{"formula": "D03 TaW3", "xc": "Ziman's formula (on r²SCAN's electron-phonon coupling, with PBEsol's spin-orbit correction)", "temperature coefficient of the phonon-limited resistivity at 300 K (r2SCAN, with any spin-orbit correction) [% per K]": 0.369}
{"formula": "Ir3Sn2Ge", "sg": "P-62m", "case": "spin-orbit: if heavy", "xc": "Ziman's formula (on r²SCAN's electron-phonon coupling, with PBEsol's spin-orbit correction)", "temperature coefficient of the phonon-limited resistivity at 300 K (r2SCAN, with any spin-orbit correction) [% per K]": 0.352}
{"formula": "tetragonal C2 Hf3 N1", "sg": "#139", "case": "spin-orbit: if heavy", "xc": "Ziman's formula (on r²SCAN's electron-phonon coupling, with PBEsol's spin-orbit correction)", "temperature coefficient of the phonon-limited resistivity at 300 K (r2SCAN, with any spin-orbit correction) [% per K]": 0.467}
{"formula": "monoclinic Ta4C3 (tantalum carbide)", "sg": "#12", "case": "spin-orbit: if heavy", "xc": "Ziman's formula (on r²SCAN's electron-phonon coupling, with PBEsol's spin-orbit correction)", "temperature coefficient of the phonon-limited resistivity at 300 K (r2SCAN, with any spin-orbit correction) [% per K]": 0.416}
{"formula": "tetragonal C1 N1 Sc1 Ta1", "sg": "#123", "case": "spin-orbit: if heavy", "xc": "Ziman's formula (on r²SCAN's electron-phonon coupling, with PBEsol's spin-orbit correction)", "temperature coefficient of the phonon-limited resistivity at 300 K (r2SCAN, with any spin-orbit correction) [% per K]": 0.440}
{"formula": "rhombohedral As1 In2 Te1", "sg": "#166", "case": "spin-orbit: if heavy", "xc": "Ziman's formula (on r²SCAN's electron-phonon coupling, with PBEsol's spin-orbit correction)", "temperature coefficient of the phonon-limited resistivity at 300 K (r2SCAN, with any spin-orbit correction) [% per K]": 0.348}
{"formula": "TaMo3", "sg": "Immm", "case": "spin-orbit: if heavy", "xc": "Ziman's formula (on r²SCAN's electron-phonon coupling, with PBEsol's spin-orbit correction)", "temperature coefficient of the phonon-limited resistivity at 300 K (r2SCAN, with any spin-orbit correction) [% per K]": 0.380}